Task: estimate the r²SCAN + SOC result for CB electrons in barium phosphide (BaP8) (space group P-1, No. 2) (remark: The undoped crystal's own electrons and holes change the coefficient by 10 μV/K or more up to 10¹⁸ per cm³ at 900 K, and the second set's often at heavier doping and lower temperature too. Those values hang on the gap, and on giving electrons and holes the same relaxation time. r2SCAN usually makes a gap too narrow. HSE06 gives these bands a gap of 1.44 eV).
Answer: Seebeck coefficient (1e+21 cm⁻³ doping, 300 K) -39 μV/K

Q: What does r²SCAN+rVV10 give for cesium yttrium gold telluride (CsYAuTe3) (space group Cmcm, No. 63)?
A: The electric field gradient V_zz at Au is -9.00 ×10²¹ V/m², the EFG asymmetry (Au) is 0.78, the size of the Au NMR quadrupolar coupling C_Q is 119 MHz and the max. NQR freq. (Au) is 65.3 MHz.

Task: estimate the r²SCAN+rVV10 result for Pn-3m SiC2N4(110) on Fm-3m CsH(100).
Answer: shortest interatomic distance across the interface 3.31 angstrom

Task: estimate the r²SCAN result for the 193Ir Mössbauer parameters of Al3IrNiRhZr3 (space group P-6, No. 174).
Answer: quadrupole splitting ΔE_Q of Ir 6.97 mm/s, electric field gradient V_zz at Ir 45.2 ×10²¹ V/m² and EFG asymmetry (Ir) 0.00

Task: estimate the r²SCAN result for Sc6IrBi2 intermetallic (space group P-62m, No. 189).
Answer: size of the Bi NMR quadrupolar coupling C_Q 10.5 MHz and max. NQR freq. (Bi) 1.75 MHz

Q: What does r²SCAN with HSE06 band edges give for a substitutional Cl impurity at the O site in barium lutetium oxide (BaLu2O4) (space group Pnma, No. 62) (4c site (0.29, 0.25, 0.85), most favorable growth conditions for this defect) (remark: further charges may be stable)?
A: The defect formation energy of the +1 charge state for E_F at the valence band edge is -1.48 eV.

Q: What does r²SCAN give for Ba3Ir4Sn16 (space group I4/mmm)?
A: The electric field gradient V_zz at Ir is 5.04 ×10²¹ V/m², the EFG asymmetry (Ir) is 0.78, the size of the Ir NMR quadrupolar coupling C_Q is 99.3 MHz and the max. NQR freq. (Ir) is 54.5 MHz.

Task: estimate the r²SCAN result for HfSi2/CdTe (001).
Answer: interface energy per unit area 0.45 J m-2

Q: What does r²SCAN give for the 193Ir Mössbauer parameters of zirconium iridium arsenide (ZrIrAs) (space group Imm2, No. 44)?
A: The quadrupole splitting ΔE_Q of Ir is 1.63 mm/s, the electric field gradient V_zz at Ir is 10.5 ×10²¹ V/m² and the EFG asymmetry (Ir) is 0.27.

Q: What does r²SCAN+rVV10 with HSE06 band edges give for a R-3m GeSb2Te4 (0001)/P2/c YTaO4 (001) heterostructure (remark: this method missed its lab check)?
A: The conduction band offset ΔE_c (positive if lower in YTaO4) is -1.96 eV.

Q: What does r²SCAN give for nickel titanium oxide (Ni15Ti4O24) (space group P-3m1, No. 164)?
A: The mean-field estimate of the ordering temperature is 394 K.

Task: estimate the r²SCAN result for the 197Au Mössbauer parameters of PdAuAl4 intermetallic (space group P4/mmm, No. 123).
Answer: quadrupole splitting ΔE_Q of Au -0.17 mm/s

Q: What does HSE06 + SOC give for tin selenide (SnSe3) (space group P21/m, No. 11)?
A: The intrinsic S at T = 600 K along the principal axis with the smallest σ is 3 μV/K.

Task: estimate the r²SCAN + SOC result for CB electrons in C10H12N2O4Zn (space group P2/c, No. 13) (remark: The electrons are so heavy that they may hop rather than move in bands, which the calculation assumes).
Answer: max. power factor/τ (T = 300 K) 7.5 ×10¹⁰ W/(m K² s), max. power factor/τ (T = 600 K) 7.2 ×10¹⁰ W/(m K² s) and max. power factor/τ (T = 900 K) 5.8 ×10¹⁰ W/(m K² s)

Task: estimate the r²SCAN + SOC result for YFe2Al intermetallic (space group Pmma, No. 51).
Answer: Al orbital moment for magnetization along the c axis -0.001 μB, Y orbital magnetic moment (spin quantization axis along a) -0.004 μB and Al orbital magnetic moment (spin quantization axis along a) -0.003 μB

Q: What does r²SCAN give for Co0.89Zr0.11 amorphous alloy (remark: a learned potential made the glass; the density missed its lab check)?
A: The E-modulus is 142.449 GPa, the mean coordination by solid-angle shells is 12.565 and the mean bond length by solid-angle shells is 2.589 Å.

Task: estimate the r²SCAN + SOC result for Y4HfCo5 intermetallic (space group P4/mmm, No. 123).
Answer: MCA constant -0.31 MJ/m³ and magneto-crystalline anisotropy energy E_MCA -0.071 meV per magnetic atom

Task: estimate the r²SCAN with HSE06 band edges result for Nb on Si's site in α-Si3N4 (space group P31c) (site 6c at 0.08 0.51 0, in the growth that favours it most).
Answer: defect formation energy of the +1 charge state for E_F at the valence band edge -0.26 eV, defect formation energy of the 0 charge state for E_F at the valence band edge 2.81 eV, defect formation energy of the -1 charge state for E_F at the valence band edge 6.88 eV, defect formation energy of the -2 charge state for E_F at the valence band edge 12.72 eV and defect formation energy of the -3 charge state for E_F at the valence band edge 18.01 eV

Task: estimate the r²SCAN with HSE06 band edges result for a substitutional Tb impurity at the Mg site in wadsleyite (magnesium orthosilicate) (space group Imma, No. 74) (4e (0, 0.25, 0.03), under optimal growth conditions for forming this defect) (remark: further charges may be stable).
Answer: defect formation energy of the +1 charge state for E_F at the valence band edge -2.22 eV and defect formation energy of the -1 charge state for E_F at the valence band edge 10.28 eV

Q: What does r²SCAN give for the 193Ir Mössbauer parameters of HfTaIr2 intermetallic (space group P4/mmm, No. 123)?
A: The quadrupole splitting ΔE_Q of Ir is -0.81 mm/s, the electric field gradient V_zz at Ir is -5.23 ×10²¹ V/m² and the EFG asymmetry (Ir) is 0.00.

Q: What does r²SCAN shifted to the HSE06 gap give for lithium cerium plutonium sulfide (Li3Ce2PuS6) (space group C2/m, No. 12)?
A: The theoretical optical absorption onset relative to E_g is 0.24 eV, the photon energy hν at the 10 per micron onset of direct absorption is 4.06 eV, the direct contribution to the absorption coefficient at 589 nm is 0.00 per μm and the theoretical maximum power conversion efficiency of a 0.5 μm thick solar cell from direct absorption is 9.2 %.

Task: estimate the r²SCAN result for the 197Au Mössbauer parameters of Mg4AuGa intermetallic (space group P4/mmm, No. 123).
Answer: quadrupole splitting ΔE_Q of Au 0.14 mm/s

Task: estimate the HSEsol result for monoclinic perovskite bismuth manganite (space group C2/c, No. 15).
Answer: atomic volume 12.1 A^3/atom

Task: estimate the r²SCAN + SOC result for FeCoNi4 (space group P21/m).
Answer: m_orb(Fe) for M ∥ [1 0 −4] 0.052 μB, m_orb(Co) for M ∥ [1 0 −4] 0.082 μB, Fe orbital moment for magnetization along [1 0 0.12] 0.053 μB and Co orbital moment for magnetization along [1 0 0.12] 0.076 μB

Q: What does r²SCAN+U shifted to the HSE06 gap give for strontium vanadium oxide (Sr8V6O19) (space group C2, No. 5)?
A: The direct contribution to the absorption coefficient at 589 nm is 18 per μm.

Task: estimate the r²SCAN with HSE06 band edges result for a substitutional Mg impurity at the Cu site in barium copper oxide (BaCu2O2) (space group I41/amd, No. 141) (growth conditions most conducive to defect formation) (remark: further charges may be stable).
Answer: defect formation enthalpy with the Fermi energy at midgap 2.21 eV

Task: estimate the r²SCAN+rVV10 with HSE06 band edges result for interstitial Sm in sodium samarium selenide (NaSmSe2) (space group R-3m, No. 166) (growth conditions most conducive to defect formation) (remark: further charges may be stable).
Answer: defect formation energy of the +3 charge state for E_F at the valence band edge -4.10 eV and defect formation energy of the +2 charge state for E_F at the valence band edge -2.13 eV

Task: estimate the r²SCAN + SOC result for CoIr2 (space group Immm).
Answer: Co orbital moment for magnetization along the b axis 0.079 μB, Ir orbital moment for magnetization along the b axis 0.017 μB, Co orbital moment for magnetization along the c axis 0.064 μB and Ir orbital moment for magnetization along the c axis -0.005 μB

Task: estimate the r²SCAN+rVV10 with HSE06 band edges result for a R3m GeTe (11-20)/I-42d AgGaTe2 (110) heterostructure (remark: this method missed its lab check).
Answer: valence band offset ΔE_v (positive if lower in AgGaTe2) 0.62 eV and conduction band offset ΔE_c (positive if lower in AgGaTe2) 0.16 eV

Q: What does r²SCAN give for zinc beryllium oxide (ZnBe3O4) (space group I-42m, No. 121) (remark: signs depend on the cell's orientation)?
A: The second-order non-linear optical coefficient d14 is 0.14 pm/V.

Task: estimate the r²SCAN result for Ir5Al6 intermetallic (space group Immm, No. 71).
Answer: lowest bulk plasmon energy 20.92 eV and energy width ΔE of the hyperbolic window 0.00 eV

Q: What does r²SCAN + SOC give for Mn3NiPt12 intermetallic (space group P4/mmm, No. 123)?
A: The MCA constant is -2.31 MJ/m³ and the magneto-crystalline anisotropy energy E_MCA is -0.85 meV per magnetic atom.